DFT results

* Au₂Be (space group I4/mmm, no. 139): AM05 in-plane ρ_0 × λ (⊥ c) 8.535 10⁻¹⁶ Ω m², ρλ product along [001] 8.276 10⁻¹⁶ Ω m²
* Ga2Al3P5 (space group R3m), at 1 GPa: r2SCAN lattice parameter a 3.853 angstrom, unit-cell edge length c 47.18 angstrom, mass density 3.082 g/cm^3, mean distance to the closest neighbouring atom 2.358 angstrom, d_min(Ga–first shell) 2.351 angstrom, longest Ga–neighbour distance in the first coordination sphere 2.359 angstrom
* AuNb₂Hf (space group P4/mmm, no. 123): r2SCAN volume 19 Å³ per atom
* ordered Sn₀.₆Si₀.₄ (space group Imm2, no. 44): r2SCAN volume 29 Å³ per atom
* Pd₂HfMg (space group Fm-3m, no. 225), +2% biaxial strain in the (111) plane: r2SCAN lowest zone-center optical phonon frequency (negative if imaginary) 86.91 1/cm
* Ru₂MnTa (space group P4/mmm, no. 123): PBEsol net magnetization 1.0 μ_B/atom
* ordered LaIn₀.₅Ga₁.₅Al₂ (space group Amm2, no. 38): r2SCAN volume 21 Å³ per atom
* FeZnP₂O₇ (space group P1, no. 1): HSE06 computed energy gap 3.9 eV
* diphosphorus trisulfide (space group Pnma, no. 62): mTASK hole effective mass (harmonic mean over directions) 0.666 m_e
* A15 molybdenum: HSE06 density of states within about 0.2 eV of the Fermi energy 0.393 states/eV per atom
* LiCsSeO₄ (space group F-43m, no. 216): WC volume 20 Å³ per atom
* Y2TaNbO8 (space group P2): HSE06 volume 12 Å³ per atom
* PbGe₂Si₇ (space group R3m, no. 160): r2SCAN (remark: without LO-TO splitting) top zone-centre optical mode 488 1/cm
* ScCsSe₂ (space group R-3m, no. 166): PBEsol electron effective mass 0.50 m_e
* PbCs₂GeBr₆ (space group R-3, no. 148), at 3 GPa: r2SCAN (remark: without LO-TO splitting) top zone-centre optical mode 185 1/cm
* Nb₂V (space group I4/mmm, no. 139): r2SCAN (remark: without LO-TO splitting) top zone-centre optical mode 204 1/cm
* Zr₃SSe₅ (space group P3m1, no. 156): rVV10 formation energy -1.4 eV atom⁻¹
* ordered Hg₀.₅Zn₀.₅SiBi₂ (space group I-4, no. 82): PBEsol (remark: without LO-TO splitting) top zone-centre optical mode 297 1/cm
* InGe (space group P4/mmm, no. 123): WC computed energy gap 0.0 eV
* PtPdRb₄H₄ (space group Cmmm, no. 65): PET-MAD-S 1.6 (machine-learned potential) Hill-averaged shear modulus G_H 10.48 GPa, aggregate Young's modulus Y (VRH) 26.34 GPa, ν_H 0.257, polycrystalline longitudinal sound velocity 2.617 km/s, transverse wave speed c_T in a polycrystalline solid 1.497 km/s, Θ_D (elastic) 174.2 K
* ordered Al₀.₇₅In₀.₂₅P (space group Cm, no. 8): r2SCAN polycrystalline longitudinal sound velocity 6.894 km/s, transverse wave speed c_T in a polycrystalline solid 3.862 km/s, Θ_D (elastic) 458.9 K
* MnCo2AgN (space group P4/mmm): PET-OMat-S (machine-learned potential) Hill-averaged shear modulus G_H 72.62 GPa, aggregate Young's modulus Y (VRH) 188.3 GPa, second-order elastic constant C11 283.3 GPa, second-order elastic constant C12 130.0 GPa, second-order elastic constant C13 88.16 GPa, second-order elastic constant C33 228.9 GPa
* Pb4S3Se3Te2 (space group P3m1): r2SCAN density of states within about 0.4 eV of the Fermi energy 0.470 states/eV per atom
* PdPtAgTa (space group I-4m2, no. 119): LDA volume 15 Å³ per atom